Calculated properties

compound; space group; system; functional; remark; result
Sr2NbWN5; #36; for T = 600 K; DFT (r2SCAN); -; "median velocity of phonons carrying heat along the best-conducting direction 2.1 km/s; median τ of heat-carrying phonons along the κ_max direction 2.4 ps"
C4H4Li2O6; #20; -; r²SCAN+rVV10 and r²SCAN; -; "elastic stiffness constant C11 87.2 GPa; elastic stiffness constant C12 38.8 GPa; elastic stiffness constant C13 27.3 GPa; elastic stiffness constant C22 53.3 GPa; elastic stiffness constant C23 18.5 GPa; elastic stiffness constant C33 34.7 GPa"
NaVO2F2; P21; -; DFT (r2SCAN); -; calculated smallest valence-to-conduction band separation at the same k-point 3.21 eV
zeolite Li-A(BW) (LiAlSiO4·H2O); -; n-type carriers; HSE06 + spin-orbit coupling; -; "thermopower at 600 K for a doping level of 1e+18 cm⁻³ -497 uV/K; thermopower at 600 K for a doping level of 1e+19 cm⁻³ -302 uV/K; thermopower at 600 K for a doping level of 1e+20 cm⁻³ -127 uV/K"
LaAgMgTe3; #11; -; r²SCAN+rVV10; -; "√⟨u_a²⟩ of Ag at 298 K 0.156 Å; b-axis RMS displacement of Ag at 298 K 0.128 Å; rms vibrational amplitude of silver in the c direction at 298 K 0.120 Å; √⟨u_a²⟩ of La at 298 K 0.111 Å; b-axis RMS displacement of La at 298 K 0.089 Å; rms vibrational amplitude of lanthanum in the c direction at 298 K 0.103 Å"
CaNi3(P2O7)2; #14; -; r²SCAN+U; without LO-TO splitting; highest Γ-point phonon frequency 1219 cm⁻¹
Ni2ScAsO6; #146; -; r²SCAN+U and HSE06; -; highest polar LO phonon frequency 738 cm⁻¹
La5InS8; #82; -; DFT (r2SCAN); -; "elastic stiffness constant C11 119 GPa; elastic stiffness constant C12 34.8 GPa; elastic stiffness constant C13 39.8 GPa; elastic stiffness constant C33 132 GPa; elastic stiffness constant C44 27.6 GPa; elastic stiffness constant C66 17.9 GPa"
KMnF4; P21/c; at 300 K; r²SCAN+U; -; "κ_lat 1.2 W/m-K; lattice thermal conductivity κ_pure of isotopically pure material 1.2 W/m-K; lattice thermal conductivity including grain-boundary scattering (100 nm grains) 1.2 W/m-K; thermal diffusivity due to phonons 0.49 mm²/s; volumetric heat capacity at constant volume 2.50 MJ/(m³ K); heat-capacity-weighted phonon–phonon linewidth in per cent of frequency 6.2"
BaMgO2; #129; -; DFT (r2SCAN); -; "Raman shift Δν̃ of the most intense peak 159 cm⁻¹; area fraction of the most intense Raman line in per cent 38; Raman efficiency of the strongest peak 54 ×10⁻⁹ per cm per sr; differential Raman cross section per unit volume summed over all lines 140 ×10⁻⁹ per cm per sr; average electronic permittivity εel 3.69"
SrAg2SiSe2S2; C2; -; DFT (r2SCAN); signs depend on the cell's orientation; "piezoelectric constant d34 -16.5 pC/N; piezoelectric constant d36 14.2 pC/N"
SrAg2Si2; I4/mmm; -; DFT (r2SCAN); -; "rms vibrational amplitude of strontium in the c direction at 298 K 0.092 Å; Sr RMS displacement ⊥ c at 298 K 0.084 Å; rms vibrational amplitude of silver in the c direction at 298 K 0.095 Å; Ag RMS displacement ⊥ c at 298 K 0.103 Å; rms vibrational amplitude of silicon in the c direction at 298 K 0.083 Å; Si RMS displacement ⊥ c at 298 K 0.089 Å"